Al2In (P-3m1), biaxially strained by -3% in the (0001) plane | PET-MAD-S 1.6 (machine-learned potential) | frequency of the lowest Γ-point optical mode (negative values denote imaginary frequencies): 44.86 cm-1
PrCsS2 (R-3m), under 1 GPa pressure | BEEF-vdW | magnetization M: 0.5 μB/atom
SrCaPd2Al4Si2 (C2), +2.4% biaxial strain in the (100) plane | r2SCAN+rVV10+SOC | density of states N(E) averaged over approximately E_F ± 0.2 eV: 0.262 states/eV per atom
C10H6N2O4 (P-1) | PET-OMat-S+D3(BJ) (machine-learned potential) | frequency of the lowest Γ-point optical mode (negative values denote imaginary frequencies): 60.46 cm-1
NiTe2 (R-3m) | PET-OMat-S (machine-learned potential) (remark: doubtful: it includes the strain energy of another functional's geometry) | heat of formation: -0.2 eV/atom; vs measured: NiTe2 (P-3m1): formation enthalpy = -21 kcal/mol, or -0.304 eV/atom (298 K)
Al4Fe3Mn2 (P-3m1), under 8 GPa pressure | DFT-PBEsol | magnetization M: 0.7 μB/atom
Ti3Ni3Si2Ge (P-6) | DFT-HSE06 (remark: doubtful: it includes the strain energy of another functional's geometry) | heat of formation: -0.8 eV/atom
SnZnPb3S5 (R3m), in the Pb3CdSnS5 lattice | AM05 | calculated band gap: 0.2 eV
Zr3Sr2O8 (C2/m) | DFT-HSE06 | heat of formation: -3.4 eV/atom
Pt5S3Se6Te (P3m1) | DFT-HSE06 | density of states N(E) averaged over approximately E_F ± 0.4 eV: 0.195 states/eV per atom
MnGaLi2Se4 (P2/m), opposite spins on successive (001) layers | DFT (LDA) | density of states N(E) averaged over approximately E_F ± 0.4 eV: 0.347 states/eV per atom | max. atomic spin moment m_s: 3.531 Bohr magnetons
Hg3Zn2Te5 (I-4m2) | TASK | CBM effective mass: 0.06 m₀
SnPdGd (P-62m) | DFT-PBEsol | density of states N(E) averaged over approximately E_F ± 0.2 eV: 0.349 states/eV per atom | spin polarisation of the electronic states near the Fermi level: -3.34 % | G_VRH: 46.62 GPa | VRH Young's modulus: 121.4 GPa | elastic stiffness constant C11: 162.7 GPa | elastic stiffness constant C12: 63.73 GPa
Zn2Ge2PAs3 (C2) | M06 | calculated band gap: 1.8 eV
Al6MoNb (P4/mmm), uniaxial strain ε = -1.5% along [001] | HSEsol | cell volume per atom: 15 Å³/atom
HgK2SiSe4 (I-42m) | DFT-HSE06 | elastic stiffness constant C33: 75.13 GPa | elastic stiffness constant C44: 6.39 GPa | ν_VRH: 0.292 | polycrystalline longitudinal elastic wave velocity v_l: 2.803 km s⁻¹ | transverse elastic wave velocity in the polycrystal: 1.519 km s⁻¹ | Debye temperature from elastic constants: 166.0 K